With r2SCAN, we obtain for orthorhombic CaMgZn10 [Pmmm] a Re(ε) at 633 nm of -9.0 and an imaginary permittivity ε″ at 633 nm of 24.

With r2SCAN, we obtain for tetragonal La2ZnSn [P4/mmm] a Re(ε) at 633 nm of -3.9 and an imaginary permittivity ε″ at 633 nm of 21.

With r2SCAN, we obtain for orthorhombic AgZn [Cmcm] a Re(ε) at 633 nm of -14 and an imaginary permittivity ε″ at 633 nm of 11.

With r2SCAN, we obtain for cubic La6CoRuIn2 [Fm-3m] a Re(ε) at 633 nm of -2.5 and an imaginary permittivity ε″ at 633 nm of 16.

With r2SCAN, we obtain for ZrPt2Cu [P4/mmm] a Re(ε) at 633 nm of 17 and an imaginary permittivity ε″ at 633 nm of 23.

Calculations on Sc6In2O [Fm-3m] with r2SCAN yield a Re(ε) at 633 nm of 1.8 and an imaginary permittivity ε″ at 633 nm of 18.

Calculations on SrPd2Al10 [Cmcm] with r2SCAN yield a Re(ε) at 633 nm of -15 and an imaginary permittivity ε″ at 633 nm of 31.

With r2SCAN, we obtain for tetragonal Sc2Ir5GaB2 [P4/mbm] a Re(ε) at 633 nm of 12 and an imaginary permittivity ε″ at 633 nm of 20.

Calculations on tetragonal MnPd4Au4 [I4/mmm] with r2SCAN yield a Re(ε) at 633 nm of -5.1 and an imaginary permittivity ε″ at 633 nm of 17.

With r2SCAN, we obtain for trigonal MoAlGe [P3_212] a Re(ε) at 633 nm of 14 and an imaginary permittivity ε″ at 633 nm of 16.

With r2SCAN, we obtain for cubic K5(CN2)3 [Im-3m] a Re(ε) at 633 nm of 2.5 and an imaginary permittivity ε″ at 633 nm of 0.01.

Calculations on Zr5Si3N [P63/mcm] with r2SCAN yield a Re(ε) at 633 nm of 8.8 and an imaginary permittivity ε″ at 633 nm of 19.

With r2SCAN, we obtain for tetragonal YPd4As2 [P4_2/mnm] a Re(ε) at 633 nm of -5.9 and an imaginary permittivity ε″ at 633 nm of 16.

With r2SCAN, we obtain for hexagonal Hf3PdCu2Al3 [P-62m] a Re(ε) at 633 nm of 2.6 and an imaginary permittivity ε″ at 633 nm of 20.

With r²SCAN+rVV10, we obtain for inverse perovskite Ba3PbO a Re(ε) at 633 nm of 7.4 and an imaginary permittivity ε″ at 633 nm of 13.

With r²SCAN+rVV10, we obtain for rhombohedral La8Ge3AsTe4 [R-3m] a Re(ε) at 633 nm of 6.7 and an imaginary permittivity ε″ at 633 nm of 6.8.